Simulation summary

formula & case & theory & remark & result \\
\hline
monoclinic Ga$_{2}$O$_{3}$ & Ge–Mg defect pair (Ge$_{\mathrm{Ga}}$–Mg$_{\mathrm{Ga}}$), charge +1, spin 1/2, on the Ga site with 4 O at a mean 1.84 Å and the Ga site with 6 O at a mean 2.00 Å, about C1 symmetry, nucleus: Ge with 4 O at 1.73 to 1.77 Å, part of the defect, 3.71 Å from the atom with the most spin & DD-PBE0 on HSE06 geometries & - & ⁷³Ge quadrupolar coupling constant 26.6 MHz; net spin within the atom's Voronoi cell 0.000 electrons \\
hydroxylated wurtzite ZnO(0001) (5.6 bridging OH/nm²) & surface Zn atom (bonded to 4 O; 1.3 Å below the adsorbate-free surface's top heavy atom; one of 3 alike) beside intact adsorbed SiH2I2, at a coverage of 0.92/nm² & PBEsol ΔSCF on r2SCAN+rVV10 geometries & its lab check passed, but had no case like this; the slab has an unscreened polarization field; the slab's own field lowers the top's lines by roughly 0.2 eV against the substrate's; at best metastable, as a reacted form is lower; a bond of the surface opens & Zn 2p3/2 binding energy shift relative to the substrate peak 0.48 eV \\
near-interfacial O_i defect in an a-ZrO$_{2}$/a-Al$_{2}$O$_{3}$ stack & depth of 5.3 Å in amorphous ZrO$_{2}$ from interface 1, 3 Zr neighbor(s) in charge state +2, 3 Zr neighbor(s) in charge state -2 & HSE06 & one site in one model; its depth differs with its charge & net spin moment, q = -2 0.00 μ_B; shortest bond length of the O atom, to Zr, charge state -2 2.012 Å; q$_{IAO}$(O), charge state -2 -0.75 e \\
clean Rh(111) & ordered monolayer of the phosphonic acid C11H25O3P (R-PO(OH)2 → RPO3H* + ½ H2, R = undecyl), 3.22 × 10¹⁴ molecules/cm², 1 per cell & r2SCAN+rVV10 on rev-vdW-DF2 geometries & not checked against measurements & average reaction energy per adsorbate (uncoated surface and gas as reference, negative = favourable) -2.55 eV; WF of the uncoated surface 5.26 eV \\